At the RPA@PBEsol//r2SCAN+rVV10 level, SiMe3Cl adsorbed on α-cristobalite SiO2(101) with 4.9 F per nm² (coverage 0.61 × 10¹⁴ cm⁻², molecular state) (remark: not checked against measurements) shows a ΔE_ads (negative means binding) of -0.31 eV.